{"formula": "thermal ALD of RuAl on Al-terminated RuAl(100) from Ru(chd)(CO)3, then Al(C2H5)3", "case": "doses: 10 Pa for 2 s then 100 Pa for 10 s, with 5 s purges, chd: 1,3-cyclohexadiene", "xc": "a mean-field microkinetic model on optB88-vdW//rev-vdW-DF2 (worse than guessing on published processes)", "remark": "this model missed its lab check; growth from the precursor alone may be false; the model has no sink for the precursor's carbon, so any that stays limits growth; no growth of RuAl, with solid C favoured; that may be false, as this functional puts deposition too far uphill; not yet steady", "net GPC (Al, 100 °C) [atoms/nm²]": 0.019, "net GPC (Ru, 100 °C) [atoms/nm²]": 0.00}
{"formula": "thermal ALD of TiAl on Al-terminated γ-TiAl(110) from TiCpCl3, then Al(CH3)3, then H2", "case": "doses: 10 Pa for 2 s then 100 Pa for 10 s then 100 Pa for 10 s, with 5 s purges", "xc": "a mean-field microkinetic model on RPBE//rev-vdW-DF2 (worse than guessing on published processes)", "remark": "this model missed its lab check; the model has no sink for the precursor's carbon, so any that stays limits growth; saturation is unsure, as dense layers rebuild the surface; no growth of TiAl, with solid TiC favoured; that may be false, as this functional puts deposition too far uphill; not yet steady", "net GPC (Al, 200 °C) [atoms/nm²]": 0.018, "net GPC (Ti, 200 °C) [atoms/nm²]": 0.00}
{"formula": "three-pulse thermal ALD process for IrAl with IrH(PF₃)₄ first, AlI₃ second and H₂ third on Al- and Ir-co-terminated IrAl(110)", "case": "doses: 10 Pa for 2 s then 100 Pa for 10 s then 100 Pa for 10 s, with 5 s purges", "xc": "a mean-field microkinetic model on optB88-vdW//rev-vdW-DF2 (worse than guessing on published processes)", "remark": "this model missed its lab check; growth from the precursor alone may be false; no growth of IrAl; that may be false, as this functional puts deposition too far uphill", "net GPC (Al, 200 °C) [atoms/nm²]": 0.00, "net GPC (Ir, 200 °C) [atoms/nm²]": 0.00, "net GPC (Al, 300 °C) [atoms/nm²]": 0.00, "net GPC (Ir, 300 °C) [atoms/nm²]": 0.00, "net GPC (Al, 400 °C) [atoms/nm²]": 0.00, "net GPC (Ir, 400 °C) [atoms/nm²]": 0.00}
{"formula": "three-pulse thermal ALD process for RhAl with RhH(PF₃)₄ first, Al(CH₃)₂Cl second and H₂ third on Al- and Rh-co-terminated RhAl(110)", "case": "doses: 10 Pa for 2 s then 100 Pa for 10 s then 100 Pa for 10 s, with 5 s purges", "xc": "a mean-field microkinetic model on optB88-vdW//rev-vdW-DF2 (worse than guessing on published processes)", "remark": "this model missed its lab check; growth from the precursor alone may be false; no growth of RhAl, with solid C favoured; that may be false, as this functional puts deposition too far uphill; not yet steady", "net GPC (Al, 200 °C) [atoms/nm²]": 0.035, "net GPC (Rh, 200 °C) [atoms/nm²]": 0.00, "net GPC (Al, 300 °C) [atoms/nm²]": 0.018, "net GPC (Rh, 300 °C) [atoms/nm²]": 0.015}